Zr5Ti9S28 (space group P2/m) | DFT-HSE06 | calculated band gap: 0.82 eV
antimony selenoiodide (SbSeI) (space group P3m1), carriers: electrons | PBEsol, with the gap widened to HSE06's | electronic part of the relative permittivity after widening the bandgap to that of HSE06: 11.1 | static dielectric constant ε0 with a scissor correction to the HSE06 gap: 35.2
MgMoAl2 (space group I4/mmm) | DFT-r2SCAN | calculated band gap: 0.00 eV
Zr6CoIn2 (space group P-62m) | DFT-r2SCAN | mass density: 7.15 g/cm^3 | cohesive energy (E_coh): 5.15 eV per atom | total DOS at the Fermi energy: 0.841 per eV per atom
Na2PdTe2 (space group Cmc21) | DFT-r2SCAN | volume: 27.5 Å³ per atom
KZn2As2 (space group I4/mmm) | DFT-PBEsol | logarithmic average phonon frequency ω_log: 8.0 meV | λ⟨ω²⟩: 58 meV²
tetragonal silicon disulfide | r²SCAN+D4 | net magnetization: 0.00 μB/atom
Be(N3)Cl (space group P2/c) | r²SCAN+rVV10 (remark: without LO-TO splitting) | ω_max(Γ): 2423 cm⁻¹
Li4ZnSi2 (space group R-3m) | r²SCAN+rVV10 | volume: 15.8 Å³ per atom
KTlF2 (space group Fm-3m) | DFT-r2SCAN | formation energy: -2.29 eV per atom
potassium peroxide (K2O2) (space group Cmce) | r²SCAN+rVV10 | net magnetization: 0.00 μB/atom
PbNbS2 (space group P63/mmc) | DFT-r2SCAN | mass density: 7.21 g/cm^3 | energy relative to competing phases: 67 meV per atom | cohesive energy (E_coh): 4.77 eV per atom | total DOS at the Fermi energy: 0.23 per eV per atom
NaZr2N3 (space group Cm) | DFT-r2SCAN | formation energy: -1.56 eV per atom
Sc3Ti4Ta3O20 (space group Cmmm) | DFT-r2SCAN | optical permittivity ε_opt: 5.64 | lowest Γ-point optical vibrational wavenumber: -10 cm⁻¹ | highest phonon frequency at Γ with the non-analytical term correction: 839 cm⁻¹
RbK2InP2 (space group Ibam), temperature: 300 | Boltzmann equation in r²SCAN+rVV10 | r2SCAN BTE lattice thermal conductivity at 300 K, averaged over x, y and z: 0.80 W/mK
platinum(II) bromide (PtBr2) (space group Pnnm) | r²SCAN+D4 | volume: 27.2 Å³ per atom